Calculated properties

| crystal | symmetry | system | theory | remark | result | lab value |
|---|---|---|---|---|---|---|
| titanium digermanide | I4/mmm | with the lattice vectors of MoGe2 | r2SCAN | - | computed band gap 0.00 eV | unstrained TiGe2 (Fddd): band gap = 0 eV (metallic, no gap) |
| alpha-Bi2SeO5 | - | - | LDA | doubtful: it includes the strain energy of another functional's geometry | formation energy -1.44 eV per atom | formation enthalpy = -1.2431 eV/atom (298.15 K, determinations scatter widely, none recommended, calorimetry) |
| Al2InP3 | I-4m2 | +3% [001] uniaxial strain | PBEsol | - | energy relative to the unstrained cell 4.479 meV/atom; uniaxial stress, positive in tension 2.277 GPa | - |
| Pd3Na2O4 | Immm | -1% [001] uniaxial strain | r2SCAN | - | volume 12.1 Å³ per atom | - |
| Al3In4Sb6As | R3m | - | HSE12 | - | electron effective mass 0.12 electron masses | - |
| Cu2Ti | Fd-3m | - | HSE06 | doubtful: it includes the strain energy of another functional's geometry | formation energy -0.04 eV per atom | - |
| WSnCu6Se4S4 | Imm2 | +1.6% (010) biaxial strain | HSE06 | - | lattice constant a 7.985 Å; lattice constant b 7.799 Å; lattice constant c 11.33 Å; density 5.311 g/cm³; mean distance to the nearest neighbour 2.348 Å; shortest distance from W to its first shell of neighbours 2.242 Å | - |
| In3Ir2Ti3 | P-62m | - | PBEsol | doubtful | phonon-limited resistivity at 300 K 64.1 μΩ cm | - |